Calculated properties

adsorbate-free AlN(10-10), band of the antisymmetric Al-N stretch of N bonded to three Al and Si (mixed with the Si-C stretch of CH3 bonded to Al and Si; the lower in wavenumber of 2 such; one mode per cell) at the reacting site after the step SiMe3(NMe2) → SiMe3* + NMe2*, 0.9 nm² per periodic cell by PBEsol (remark: not checked against measurements; the product may have lower forms; rough, from few k-points) → in-plane infrared intensity I_x + I_y per cell 270 km/mol
hydrogen-terminated silicon (100)-(2×1) with one hydrogen atom at each end of every dimer, band of the bend of CH bonded to two C and Ru (mixed with the C-C stretch of CH bonded to two C and Ru; wag of CH2 bonded to two C; the highest in wavenumber of 5 such; one mode per cell) at the reacting site after the step Si-H* + Ru(EtCp)(dmpd) → Si-Ru(EtCp)* + Hdmpd (dmpd = 2,4-dimethylpentadienyl), 1.2 nm² per periodic cell by r2SCAN+rVV10 (remark: not checked against measurements; the product may have lower forms) → out-of-plane IR intensity per cell 5.3 km/mol
OH-terminated α-cristobalite SiO2(101) with 4.9 single Si-OH groups per nm², band of the symmetric Ru-C stretch of C bonded to O and Ru (mixed with the skeletal bend at CH bonded to two C and Ru; skeletal bend at C bonded to O and Ru; one mode per cell) at the reacting site after the step Ru(chd)(CO)3 → Ru(chd)(CO)2* + CO (chd = 1,3-cyclohexadiene), 1.6 nm² per periodic cell by r2SCAN+rVV10 (remark: not checked against measurements; the product may have lower forms) → out-of-plane IR intensity per cell 0.3 km/mol
(0001)-oriented α-Al2O3 with a hydroxylated surface (15.3 bridging OH sites/nm²), band of the bend of OH bonded to two Al (the highest in wavenumber of 4 such; one mode per cell) at the reacting site after the step O-SiMe3* + ZnEt2 → O-ZnEt* + SiMe3Et (earlier: SiMe3(NMe2) binds at O-H and loses NMe2 as HNMe2), 1.4 nm² per periodic cell by PBEsol (remark: not checked against measurements; another conformer than in r2SCAN+rVV10; the product may have lower forms; rough, from few k-points) → in-plane infrared intensity I_x + I_y per cell 22 km/mol
β-phase Si3N4 (0001) surface with areal densities of 6.0 NH2/nm² and 6.0 NH/nm², band of the rock of NH2 bonded to Si (2 modes per cell) at the reacting site before the step N-H* + SiMe3Cl → N-SiMe3* + HCl, 1.5 nm² per periodic cell by r2SCAN+rVV10 (remark: not checked against measurements) → out-of-plane IR intensity per cell 3.7 km/mol
Si0.5Ge0.5(100) with OH on the Si atom and H on the Ge atom of every dimer, alternating sides along the row, band of the Si-O stretch of O bonded to Hf and Si (mixed with the symmetric N-C stretch of CH3 bonded to N; Hf-O stretch of O bonded to Hf and Si; one mode per cell) at the reacting site after the step O-H* + Hf(NMe2)4 → O-Hf(NMe2)3* + HNMe2, 1.2 nm² per periodic cell by PBEsol (remark: not checked against measurements; one random arrangement of the alloy; the product may have lower forms) → out-of-plane IR intensity per cell 63 km/mol
bare ruthenium (0001) substrate, band of the in-plane vibration of H bonded to three Ru (the lower in wavenumber of 2 such; one mode per cell) at the reacting site after the step SiHMe3 → SiMe3* + H*, 1.0 nm² per periodic cell by PBEsol (remark: not checked against measurements; the product may have lower forms) → out-of-plane IR intensity per cell 0.8 km/mol
bare Ir(111), band of the Ir-O stretch of O bonded to Ir and Mo (2 modes per cell) at the reacting site before the step MoO2Cl* → MoO2* + Cl* (earlier: MoO2Cl2 dissociates at its bond to Cl), 1.0 nm² cell by rev-vdW-DF2 (remark: not checked against measurements) → out-of-plane IR intensity per cell 2.3 km/mol
bare Rh(111), band of the antisymmetric Mo-O stretch of O bonded to Mo and Rh (one mode per cell) at the reacting site before the step MoO2Cl* → MoO2* + Cl* (earlier: MoO2Cl2 dissociates at its bond to Cl), 1.0 nm² cell by rev-vdW-DF2 (remark: not checked against measurements) → out-of-plane IR intensity per cell 0.0 km/mol
clean Ge(001)-(2×1) surface, band of the Ge-H stretch of GeH bonded to three Ge (one mode per cell) at the reacting site after the step PH3(g) → PH2* + H* (at the two atoms of one dimer (bare Ge and bare Ge)), 2.6 nm² per periodic cell by PBEsol (remark: not checked against measurements; the product may have lower forms; rough, from few k-points) → in-plane infrared intensity I_x + I_y per cell 46 km/mol
bare Mo(110), band of the C-H stretch of CH3 bonded to N (the higher in wavenumber of 2 such; 2 modes per cell) at the reacting site before the step NMe2* + H* → HNMe2 (earlier: HNMe2 dissociates at a bond to H), 1.1 nm² cell by PBEsol (remark: not checked against measurements) → out-of-plane IR intensity per cell 49 km/mol
bare tungsten (110) substrate, band of the symmetric Si-C stretch of CH3 bonded to Si and W (one mode per cell) at the reacting site after the step SiMe3(NMe2) → SiMe3* + NMe2*, 1.1 nm² per periodic cell by r2SCAN+rVV10 (remark: not checked against measurements; the product may have lower forms) → out-of-plane IR intensity per cell 2.9 km/mol